## Al3P2As (P-4m2, #115)
DFT (PBEsol) results
remark: doubtful
m_e*: 0.33 m_0

## Li3NbO4 (I4/mmm), at 9 GPa
HSE06 hybrid DFT results
calculated bandgap energy: 2.61 eV

## HfNb2C2 (C2/m)
HISS results
calculated bandgap energy: 0.00 eV

## Sc2S2Te (P-3m1, #164)
DFT (PBEsol) results
Debye characteristic temperature from elastic data: 282.2 K